the study of a defect (r²SCAN, against HSE06's band edges) predicts that a Se interstitial in orthorhombic Cd$_{2}$GeAs$_{4}$ (Pnma) has an E$_{f}$(defect) at E$_{F}$ = (E$_{V}$ + E$_{C}$)/2 for the most favorable chemical potentials of 2.63 eV and a midgap interstitial formation energy E$_{form}$ relative to the elemental phase of 1.51 eV.
the study of a defect (r²SCAN, against HSE06's band edges, with one trapped carrier's self-interaction removed) gives a Na-for-Zn substitution in tetragonal CdZnSi$_{2}$P$_{4}$ (I$\bar{4}$) an E$_{f}$(defect) at E$_{F}$ = (E$_{V}$ + E$_{C}$)/2 for the most favorable chemical potentials of 0.94 eV.
the study of a defect (r²SCAN+rVV10, against HSE06's band edges, with one trapped carrier's self-interaction removed) predicts that a Tl-for-Mg substitution in cubic MgCd$_{3}$S$_{4}$ (P$\bar{4}$3m) has an E$_{f}$(defect) at E$_{F}$ = (E$_{V}$ + E$_{C}$)/2 for the most favorable chemical potentials of 0.10 eV.
the study of a defect (r²SCAN+rVV10, against HSE06's band edges, with one trapped carrier's self-interaction removed) gives Na on Mg's site in Mg2CdSeS2 (Cmc21) an E$_{f}$(defect) at E$_{F}$ = (E$_{V}$ + E$_{C}$)/2 for the most favorable chemical potentials of 0.48 eV.
the study of a defect (r²SCAN, against HSE06's band edges) gives a H interstitial in tetragonal MgCdSi$_{2}$P$_{4}$ (I$\bar{4}$) an E$_{f}$(defect) at E$_{F}$ = (E$_{V}$ + E$_{C}$)/2 for the most favorable chemical potentials of 1.36 eV.
the study of a defect (r²SCAN, against HSE06's band edges) gives a W-for-Cu substitution in monoclinic Cu$_{2}$HgGeSeS$_{3}$ (Cm) an E$_{f}$(defect) at E$_{F}$ = (E$_{V}$ + E$_{C}$)/2 for the most favorable chemical potentials of 3.48 eV.
the study of a defect (r²SCAN+rVV10, against HSE06's band edges) predicts that interstitial Ag in orthorhombic Ag$_{2}$SnTe$_{2}$S (Cmc2$_{1}$) has an E$_{f}$(defect) at E$_{F}$ = (E$_{V}$ + E$_{C}$)/2 for the most favorable chemical potentials of 0.33 eV and a midgap interstitial formation energy E$_{form}$ relative to the elemental phase of 0.21 eV.
the study of a defect (r²SCAN, against HSE06's band edges, with one trapped carrier's self-interaction removed) predicts that an Al interstitial in cubic Ca$_{2}$Ta$_{2}$O$_{7}$ (Fd$\bar{3}$m) has an E$_{f}$(defect) at E$_{F}$ = (E$_{V}$ + E$_{C}$)/2 for the most favorable chemical potentials of 0.21 eV and a midgap interstitial formation energy E$_{form}$ relative to the elemental phase of -1.48 eV.
the study of a defect (r²SCAN, against HSE06's band edges) gives interstitial F in Hf3ZrO8 (P-1) an E$_{f}$(defect) at E$_{F}$ = (E$_{V}$ + E$_{C}$)/2 for the most favorable chemical potentials of 1.14 eV and a midgap interstitial formation energy E$_{form}$ relative to the elemental phase of -1.66 eV.
the study of a defect (r²SCAN+rVV10, against HSE06's band edges) predicts that interstitial Cl in HgCd3S4 (P-43m) has an E$_{f}$(defect) at E$_{F}$ = (E$_{V}$ + E$_{C}$)/2 for the most favorable chemical potentials of 2.16 eV and a midgap interstitial formation energy E$_{form}$ relative to the elemental phase of 0.80 eV.
the study of a defect (r²SCAN, against HSE06's band edges) gives an Ag interstitial in hexagonal tungsten bronze-type AlF$_{3}$ an E$_{f}$(defect) at E$_{F}$ = (E$_{V}$ + E$_{C}$)/2 for the most favorable chemical potentials of 1.12 eV and a midgap interstitial formation energy E$_{form}$ relative to the elemental phase of 1.12 eV.
the study of a defect (r²SCAN+rVV10, against HSE06's band edges, with one trapped carrier's self-interaction removed) gives a K-for-Cd substitution in tetragonal MgCd$_{2}$ZnSe$_{4}$ (I$\bar{4}$) an E$_{f}$(defect) at E$_{F}$ = (E$_{V}$ + E$_{C}$)/2 for the most favorable chemical potentials of 1.54 eV.